First-principles data

## MgAu/Si(001)
r2SCAN with HSE06 band edges results
remark: this method failed its lab check
φBn: 0.49 eV
φBp: 0.63 eV

## film of hexagonal Tc(10-10) on orthorhombic CoAsS(010)
r2SCAN+rVV10 results
remark: this method failed a lab check: work of separation
W_sep: 2.96 J m⁻²

## CuS2 on Si(111)
r2SCAN with HSE06 band edges results
remark: this method failed its lab check
φBn: 0.63 eV
φBp: 0.49 eV

## NbC/H-terminated diamond(110)
r2SCAN results
interfacial energy γ: 1.16 J m⁻²